According to r2SCAN, CdIn3GeN5 (P2221) has a net spin moment of 0.00 Bohr magnetons per atom.
According to r2SCAN, Al1 As2 Li3 (Cmce, No. 64) has a net spin moment of 0.00 Bohr magnetons per atom.
According to PBEsol, Ta2VB6 (P6/mmm) has a net spin moment of 0.00 Bohr magnetons per atom.
According to r2SCAN+U, Ca12Ti11H2O33 (P1) has a net spin moment of 0.00 Bohr magnetons per atom.
According to r2SCAN, Ba3Te2O7 (C2/c) has a net spin moment of 0.00 Bohr magnetons per atom.
At the r2SCAN level, Mo4PdAu3C2 (P-3m1) shows a net spin moment of 0.00 Bohr magnetons per atom.
At the r2SCAN level, Au2 Hg2 Pd5 Sb1 (Cmmm, No. 65) shows a net spin moment of 0.00 Bohr magnetons per atom.
At the r2SCAN+U level, Mn1 O21 P6 Ta2 (P2_1/c, No. 14) (remark: the magnetic order is undecided) shows a net spin moment of 0.17 Bohr magnetons per atom.